Simulation summary

CuO (P2$_{1}$/c)
functional: r²SCAN+U+rVV10
magnetization M: 0.0 μB per atom

ZrTa$_{2}$C$_{3}$ (P6$_{3}$/mmc)
functional: DFT-r2SCAN
magnetization M: 0.0 μB per atom

beta-AuSe (C2/m)
functional: r²SCAN+rVV10
magnetization M: 0.0 μB per atom

Hf$_{4}$N$_{5}$ (R$\bar{3}$m)
functional: DFT-r2SCAN
magnetization M: 0.0 μB per atom